Q: What does DFT-r2SCAN give for tetragonal FeCo2Pt (I-4m2, #119)?
A: The total magnetic moment per atom is 1.8 μ_B/atom.

Q: What does DFT-r2SCAN give for the (001) surface of ScCr2Te4 (C2/m) (12.2 Å film)?
A: The total magnetic moment per atom is 1.0 μ_B/atom.